Calculated properties

Crystal & Space group & System & Theory & Remark & Substitution energy [eV] \\
\hline
B3 AlAs & - & Mg_{Al} center, 1 in 16 & revPBE & doubtful: it includes the strain energy of another functional's geometry & 0.78 \\
Li4CoCuIn2 & R3m & Ni substituting for Li (next to 1 Co, 3 Cu and 4 Li), 1 in 16 & PBEsol & - & 0.35 \\
Zn3CdO4 & Cm & Y_{Zn} center (site 5 of 6), 1 in 12 & PBE & - & -4.24 \\
RhO2 & P42/mnm & In substituting for Rh, 1 in 8 & PET-MAD-S 1.6 (machine-learned potential) & - & -0.64 \\
BPS4 & I-4 & Si_{B} center, 1 in 5 & PET-OMat-S (machine-learned potential) & - & -0.18 \\
Co2CuS4 & I4_1/amd & Bi_{Cu} center, 1 in 4 & r2SCAN & - & 1.84 \\
NiCoB2 & C2/m & Cu_{Ni} center, 1 in 6 & PBEsol & - & 1.24 \\
TeS3 & Im-3m & P_{Te} center, 1 in 8 & rSCAN & doubtful: it includes the strain energy of another functional's geometry & -0.42 \\
Sb4Se3Te3 & - & Cl_{Te} center (site 3 of 3) in a sheet, 1 in 6 & r2SCAN & - & -0.13 \\
Pd5Ti3 & P4/mmm & Li_{Pd} center (next to 5 Pd and 5 Ti), 1 in 20 & PET-OMAD-S (machine-learned potential) & - & 0.62 \\
AgFeGa4Se8 & P1 & Bi substituting for Se (site 2 of 4), 1 in 16 & PBE & - & 1.11 \\
CaGaN & P4/nmm & Hf substituting for Ca, 1 in 8 & PET-OMat-S (machine-learned potential) & - & -1.78 \\
Al2GaInO6 & R3 & Zn_{Al} center (site 2 of 2), 1 in 8 & PBEsol & - & 5.96 \\
Mo2S3Se & P-1 & W_{Mo} center (next to 4 S and 2 Se), 1 in 8 & PBE+D3(BJ) & - & 0.22 \\
Ga3NPAs & P3m1 & Sn_{As} center, 1 in 4 & SCAN & doubtful: it includes the strain energy of another functional's geometry & 1.74 \\
NbYO4 & P2/c & Ca_{Y} center, 1 in 4 & PET-MAD-S 1.6+D3(BJ) (machine-learned potential) & - & 4.15 \\